First-principles data

Crystal	Space group	Method	Result
Sc5TiP6	C2/m	r²SCAN	imaginary part of the interband dielectric function at 3 eV 13; imaginary part of the interband dielectric function at 5 eV 9.5
TiGeSe₆	C2/m, No. 12	r2SCAN+rVV10	compression modulus 30 GPa